Computed values

Calculations on a Mo atom (in C5MoO5; bonded to 4 C and O, and to 2 Pd of the surface) of reacted Mo(CO)6 (split into C5MoO5 (on Pd) and CO (on Pd)) on clean Pd(111) (adsorbate coverage of 0.95 per nm²) with PBEsol ΔSCF on r2SCAN+rVV10 geometries (remark: its lab check passed, but had no case like this; its calibration, in a metal, may not carry over; other products may be lower; less sure for a transition metal in a compound) yield a binding energy of the Mo 3d5/2 photoemission line (zero at the Fermi level, calibrated using one measured line) of 227.62 eV.

With PBEsol ΔSCF on r2SCAN+rVV10 geometries, we obtain for a surface Mo atom (bonded to H and 10 Mo, and to C of the adsorbate; level with the adsorbate-free surface's top heavy atom) beside intact adsorbed HCHO on bare Mo(110) (coverage 0.89 per nm²) a binding energy of the Mo 3d5/2 photoemission line (zero at the Fermi level, calibrated using one measured line) of 227.72 eV and a molybdenum 3d5/2 core-electron binding energy shift (ΔCEBE) from the same level in the substrate of -0.17 eV.